Calculated properties

When orthorhombic Co$_{5}$CuAg$_{6}$ intermetallic in Cmmm is calculated with SevenNet-0 (machine-learned potential), the Hill-averaged shear modulus G$_{H}$ is 31.18 GPa, the isotropic Young's modulus in the Voigt–Reuss–Hill (VRH) scheme is 85.52 GPa, the Poisson's ratio (Hill) is 0.371, the polycrystalline longitudinal elastic wave velocity v$_{l}$ is 4.019 km s⁻¹, the shear sound speed (polycrystalline) is 1.817 km s⁻¹ and the Debye temperature from elastic constants is 248.8 K.

We ran vdW-DF2 on monoclinic CsHTe in P2$_{1}$/m and found that its formation energy from the elements is -0.61 eV atom⁻¹.

We ran DFT (r2SCAN) on tetragonal Mg$_{4}$CuGa intermetallic in I422 ((110)-plane biaxial strain: +0.8%) and found that its strain perpendicular to the (110) plane is -0.517 %.

We ran DFT (PBEsol) on orthorhombic CsRbBi$_{3}$ intermetallic in Fmmm (using the CsKBi$_{3}$ cell parameters) and found that its computed E$_{g}$ is 0.00 eV.

When orthorhombic scandium selenide (Sc$_{2}$Se$_{3}$) in Fddd (uniaxial [001] strain of -1.5%) is calculated with DFT (LDA) (remark: doubtful), the average electron effective mass is 0.40 m0.

We ran DFT (r2SCAN) on B20 NiSi (shear strain of +4.5% between the [001] and [110] directions) and found that its near-Fermi-level density of states (DOS, window half-width ≈ 0.2 eV) is 0.309 states/eV per atom, its strain energy per atom is 5.324 meV atom⁻¹ and its σ$_{shear}$ is 3.162 GPa.

We ran DFT (r2SCAN) on Cr4CP3 in C2 (at 12 GPa) and found that its volume per atom is 10.3 Å3/atom.

When FePt4Ni4 in I4/mmm is calculated with MACE-MPA-0 (machine-learned potential), the B$_{0}$ is 226 GPa.

When tetragonal lanthanum rhodium iron phosphide (La$_{2}$Rh$_{4}$FeP$_{3}$) in P$\bar{4}$m2 is calculated with revTPSS, the computed E$_{g}$ is 0.00 eV.

When rhombohedral potassium thallium bromide (KTlBr$_{2}$) in R$\bar{3}$m is calculated with DFT (LDA) (remark: without LO-TO splitting), the top zone-centre optical mode is 137 cm^-1.

When cubic scandium silicide (ScSi$_{2}$) in Fm$\bar{3}$m is calculated with PET-OMat-S (machine-learned potential), the formation energy from the elements is 0.08 eV atom⁻¹.

When orthorhombic LuPdAl intermetallic in Pnma (uniaxial [001] strain of +1.5%) is calculated with hybrid DFT (HSE06), the volume per atom is 19.2 Å3/atom.

When rhombohedral strontium bismuth hafnium oxide (SrBi$_{2}$HfO$_{6}$) in R3 is calculated with DFT (PBEsol), the volume per atom is 15.4 Å3/atom.

We ran hybrid DFT (HSE06) on orthorhombic lanthanum indium aluminum germanide (La$_{6}$In$_{2}$AlGe) in F222 and found that its formation energy from the elements is -0.56 eV atom⁻¹.

When β-PbO in Pbcm (at 2 GPa) is calculated with r²SCAN+rVV10 (remark: doubtful), the hole eff. mass (directional harmonic avg.) is 1.907 m0.

We ran HSEsol on hexagonal plutonium sulfide (PuS) in P6$_{3}$/mmc (input structure: wurtzite (B4)) and found that its computed E$_{g}$ is 0.00 eV. In the lab, PuS (Fm-3m) shows a band gap of 0.24 eV.